ordered Cd0.75Zn0.25Se0.75Te0.25 (space group Cm), (010) facet, 8.6 Å thick by PET-OMat-S (machine-learned potential) -> surface energy 0.2 J/m²
Ca2AgN (space group Cmcm), (001) facet, 4.9 Å thick by r2SCAN+D3(BJ) -> surface energy 0.8 J/m²
BaCuSn (space group P4/nmm), (100) surface, 11.7 Å film by DFT (PBEsol) -> surface energy 0.7 J/m²
La6CuSe5 (space group C2/m), (010) facet, 19.1 Å thick by r2SCAN meta-GGA -> surface energy 0.9 J/m²
CrIr2Zn (space group P4/mmm), (110) facet, 5.8 Å thick by MS-B86bl (remark: doubtful: it includes the strain energy of another functional's geometry) -> surface energy 2.8 J/m²
Cs2KRhCl6 (space group Fm-3m), (110) facet, 7.4 Å thick by HSE06 hybrid DFT -> surface energy 0.2 J/m²
BaNb2O6 (barium metaniobate) (space group Pbam), (100) facet, 12.1 Å thick by r2SCAN meta-GGA -> surface energy 0.8 J/m²
YZr3 (space group P63/mmc), (0001) surface, 7.8 Å film by DFT (PBEsol) -> surface energy 1.6 J/m²
ScZrTiAl (space group P4/nmm), (100) facet, 8.3 Å thick by MS1 (remark: doubtful: it includes the strain energy of another functional's geometry) -> surface energy 1.6 J/m²
Mn5Ge (space group Cmmm), (100) facet, 7.4 Å thick by MACE-MPA-0 (machine-learned potential) -> surface energy 2.3 J/m²
MgZn2-type ScTc2, (10-10) facet, 4.5 Å thick by DFT (PBEsol) -> surface energy 2.5 J/m²
pyrite PdN2 (space group Pa-3), (001) surface, 12.1 Å film by MACE-MPA-0 (machine-learned potential) (remark: doubtful: the cells may differ in a second way, such as a distortion that only some of them made, so their differences needn't come from the stated change) -> surface energy -0.9 J/m²
Sr2La2O5 (space group Cmce), (001) surface, 10.2 Å film by SOGGA (remark: doubtful: it includes the strain energy of another functional's geometry) -> surface energy 1.3 J/m²
CeO (cerium monoxide) (space group Fm-3m), (001) facet, 14.8 Å thick by GAM -> surface energy 0.8 J/m²
NaSnF2Br (space group P21/m), (010) facet, 8.1 Å thick by HSE06 hybrid DFT (remark: doubtful: it includes the strain energy of another functional's geometry) -> surface energy 0.1 J/m²
Hf3CuC (space group Cmcm), (110) surface, 9.5 Å film by PET-OMAD-S (machine-learned potential) -> surface energy 2.2 J/m²
Pt8Ge (space group I4/mmm), (100) surface, 12.4 Å film by r2SCAN meta-GGA -> surface energy 1.6 J/m²
Sc4Zn (space group I4/mmm), (101) facet, 6.4 Å thick by GAM (remark: doubtful: it includes the strain energy of another functional's geometry) -> surface energy 1.7 J/m²
Mg2ZnN2 (space group I4/mmm), (110) surface, 13.3 Å film by r2SCAN+D3(BJ)-ATM -> surface energy 0.9 J/m²
MgS2 (space group Pa-3), (001) facet, 12.1 Å thick by SevenNet-0 (machine-learned potential) -> surface energy 0.3 J/m²
NiIn2 (space group Fddd), (010) surface, 7.0 Å film by DFT (PBEsol) -> surface energy 0.9 J/m²
BaLaTe2 (space group R-3m), (10-10) facet, 5.4 Å thick by DFT (PBEsol) -> surface energy 0.7 J/m²
TaMnFeSn (space group F-43m), (110) surface, 6.4 Å film by PET-OMat-S (machine-learned potential) -> surface energy 1.8 J/m²
Ca2CdAs2 (space group Cmc21), (010) facet, 16.2 Å thick by GAM (remark: doubtful: it includes the strain energy of another functional's geometry) -> surface energy 0.6 J/m²